With RPBE//rev-vdW-DF2, we obtain for AlCl3 on Mo(111) (remark: the same calculation in rev-vdW-DF2 missed its lab check on binding energies) a harmonic free energy of adsorption at 10 Pa (200 °C) of -1.57 eV, a harmonic free energy of adsorption at 10 Pa (300 °C) of -1.31 eV and a harmonic free energy of adsorption at 10 Pa (400 °C) of -1.06 eV.

With rev-vdW-DF2, we obtain for Ru(acac)2(CO)2 adsorbed on Ru(10-15) (acac: acetylacetonate) (remark: this method missed its lab check on binding energies; some starts fell apart, so it may be short-lived) a harmonic free energy of adsorption at 10 Pa (200 °C) of -1.77 eV, a harmonic free energy of adsorption at 10 Pa (300 °C) of -1.41 eV and a harmonic free energy of adsorption at 10 Pa (400 °C) of -1.06 eV.

Calculations on HCN adsorbed on the Rh (111) facet with RPBE//rev-vdW-DF2 (remark: the same calculation in rev-vdW-DF2 missed its lab check on binding energies) yield a harmonic free energy of adsorption at 10 Pa (200 °C) of 0.43 eV, a harmonic free energy of adsorption at 10 Pa (300 °C) of 0.69 eV and a harmonic free energy of adsorption at 10 Pa (400 °C) of 0.94 eV.

Calculations on TiF$_{4}$ adsorbed on the (110) facet of Al$_{3}$Ti with Al as the terminating layer with optB88-vdW//rev-vdW-DF2 (remark: the same calculation in rev-vdW-DF2 missed its lab check on binding energies) yield a harmonic free energy of adsorption at 10 Pa (200 °C) of -1.12 eV, a harmonic free energy of adsorption at 10 Pa (300 °C) of -0.85 eV and a harmonic free energy of adsorption at 10 Pa (400 °C) of -0.58 eV.

With r²SCAN+rVV10//rev-vdW-DF2, we obtain for CH$_{3}$OH* on Si-terminated IrSi(011) (setting with b < a < c) (remark: the same calculation in rev-vdW-DF2 missed its lab check on binding energies) a harmonic free energy of adsorption at 10 Pa (200 °C) of 0.02 eV, a harmonic free energy of adsorption at 10 Pa (300 °C) of 0.26 eV and a harmonic free energy of adsorption at 10 Pa (400 °C) of 0.50 eV.

With r²SCAN+rVV10//rev-vdW-DF2, we obtain for CH3CCH adsorbed on Mo/Si-terminated tetragonal MoSi2(110) (remark: the same calculation in rev-vdW-DF2 missed its lab check on binding energies) a harmonic free energy of adsorption at 10 Pa (200 °C) of -1.78 eV, a harmonic free energy of adsorption at 10 Pa (300 °C) of -1.50 eV and a harmonic free energy of adsorption at 10 Pa (400 °C) of -1.23 eV.

Calculations on HCl adsorbed on the (110) facet of Mo$_{3}$Si with Si as the terminating layer with optB88-vdW//rev-vdW-DF2 (remark: the same calculation in rev-vdW-DF2 missed its lab check on binding energies) yield a harmonic free energy of adsorption at 10 Pa (200 °C) of 0.69 eV, a harmonic free energy of adsorption at 10 Pa (300 °C) of 0.89 eV and a harmonic free energy of adsorption at 10 Pa (400 °C) of 1.08 eV.

Calculations on Al(CH$_{3}$)$_{2}$Cl adsorbed on the (110) facet of Al$_{3}$Ta with Al as the terminating layer with r²SCAN+rVV10//rev-vdW-DF2 (remark: the same calculation in rev-vdW-DF2 missed its lab check on binding energies) yield a harmonic free energy of adsorption at 10 Pa (200 °C) of -0.31 eV, a harmonic free energy of adsorption at 10 Pa (300 °C) of -0.03 eV and a harmonic free energy of adsorption at 10 Pa (400 °C) of 0.25 eV.

With rev-vdW-DF2, we obtain for CO$_{2}$ adsorbed on the Ir (111) facet (remark: this method missed its lab check on binding energies) a harmonic free energy of adsorption at 10 Pa (200 °C) of 0.77 eV, a harmonic free energy of adsorption at 10 Pa (300 °C) of 0.96 eV and a harmonic free energy of adsorption at 10 Pa (400 °C) of 1.14 eV.

Calculations on MeCpH adsorbed on Al/Sc-terminated Al3Sc(111) (MeCpH: 1-methylcyclopentadiene) with optB88-vdW//rev-vdW-DF2 (remark: the same calculation in rev-vdW-DF2 missed its lab check on binding energies) yield a harmonic free energy of adsorption at 10 Pa (200 °C) of 0.12 eV, a harmonic free energy of adsorption at 10 Pa (300 °C) of 0.40 eV and a harmonic free energy of adsorption at 10 Pa (400 °C) of 0.67 eV.

With r²SCAN+rVV10//rev-vdW-DF2, we obtain for SiCl(CH$_{3}$)$_{3}$ adsorbed on the Cu (111) facet (remark: the same calculation in rev-vdW-DF2 missed its lab check on binding energies) a harmonic free energy of adsorption at 10 Pa (200 °C) of 0.57 eV, a harmonic free energy of adsorption at 10 Pa (300 °C) of 0.80 eV and a harmonic free energy of adsorption at 10 Pa (400 °C) of 1.02 eV.

With rev-vdW-DF2, we obtain for tmeda adsorbed on Al/Co-terminated CoAl(110) (tmeda: tetramethylethylenediamine) (remark: this method missed its lab check on binding energies) a harmonic free energy of adsorption at 10 Pa (200 °C) of 0.12 eV, a harmonic free energy of adsorption at 10 Pa (300 °C) of 0.41 eV and a harmonic free energy of adsorption at 10 Pa (400 °C) of 0.71 eV.

Calculations on RuCp2 adsorbed on Ru/Si-terminated CsCl-type RuSi(110) with rev-vdW-DF2 (remark: this method missed its lab check on binding energies) yield a harmonic free energy of adsorption at 10 Pa (200 °C) of 0.63 eV, a harmonic free energy of adsorption at 10 Pa (300 °C) of 0.87 eV and a harmonic free energy of adsorption at 10 Pa (400 °C) of 1.11 eV.